Simulation summary

Si, defect pair of C at an interstitial site and Au at a substitutional site, charge 0, spin 3/2, about Cs symmetry, nucleus: Au with 5 Si at 2.48 to 2.64 Å, part of the defect, 3.57 Å from the atom with the most spin by hybrid DFT (HSE06) (remark: a state with opposed spins is lower; the ground state is unsure) => net spin on the atom (in its Voronoi cell) 0.303 electrons, net s spin on the atom (in its PAW sphere) -0.002 electrons, net p spin on the atom (in its PAW sphere) 0.145 electrons, net d spin on the atom (in its PAW sphere) 0.047 electrons
quartz (SiO₂) (P3₂21, trigonal), Si-site vacancy, charge -1, spin 1/2, about C1 symmetry, nucleus: Si with 4 O at 1.61 to 1.64 Å, 3.68 Å from the atom with the most spin by r²SCAN on HSE06 geometries (remark: this charge is never the stable one) => net spin on the atom (in its Voronoi cell) 0.002 electrons
beta-Si₃N₄, substitutional Mg on the Si site, charge -1, spin 1/2, about Cs symmetry, nucleus: Si with 4 N at 1.64 to 1.77 Å, 3.52 Å from the atom with the most spin, mean of 2 alike by PBEsol on HSE06 geometries => net spin on the atom (in its Voronoi cell) 0.001 electrons
4H-SiC, substitutional Mg on the Si site, 4H polytype, charge +1, spin 3/2, on the quasi-cubic site of Si, about C3v symmetry, nucleus: Si with 4 C at 1.86 to 1.88 Å, 1.86 Å from the atom with the most spin, mean of 6 alike by DD-PBE0 on HSE06 geometries => net spin on the atom (in its Voronoi cell) 0.004 electrons
monoclinic HfO₂ (P2₁/c, monoclinic), Mo at an interstitial site, charge +1, spin 1/2, about C1 symmetry, nucleus: Hf with 7 O at 2.04 to 2.26 Å, 4.93 Å from the atom with the most spin by r²SCAN on HSE06 geometries => net spin on the atom (in its Voronoi cell) 0.006 electrons